According to HSE06, TiInSi [Cmcm, orthorhombic] has a volume of 17.3 Å³/atom.

According to PBEsol, CdSiN2 [I-42d, tetragonal] has an energy of formation of -0.69 eV/atom.

According to PBEsol, BaMn2SbAs [I4mm, tetragonal] (remark: not the ground state) has a lattice constant a of 3.912 Å, a lattice constant c of 13.96 Å, a density of 6.902 g/cm³ and a mean distance to the nearest neighbour of 2.606 Å.

At the LDA (VWN) level, Ti4AgAl3 [I4/mmm, tetragonal] (at the lattice parameters of Sc4AgAl3) shows a density of states within about 0.2 eV of the Fermi level of 1.361 states/eV per atom.

According to AM05, Sb3Al2N5 [I-4m2] (on the lattice of In3Al2N5) has a density of states within about 0.2 eV of the Fermi level of 0.379 states/eV per atom.

According to RPA@r²SCAN, Ir3Ni [P-6m2] has an energy of formation of 0.08 eV/atom.

At the LDA level, CaRhGe3 [I4mm, tetragonal] shows a computed band gap of 0.00 eV.

According to r²SCAN, ilmenite-type zinc metagermanate ((0001) biaxial strain, ε = +2.4%) has an energy relative to the unstrained cell of 16.19 meV/atom and a mean in-plane stress, positive in tension of 10.66 GPa.